Calculated properties

TiNbCSi in R3m, at 6 GPa by r²SCAN → atomic volume 13.2 Å3/atom